First-principles data

Calculations on norbergite-type Fe₃BO₆ with r²SCAN+U yield a density of 4.74 g/cm³ and an energy above competing phases of 2 meV/atom.
Calculations on Te₂O₃F₂ (P1̄, #2) with r²SCAN+rVV10 yield a volume of 14.2 Å³ per atom.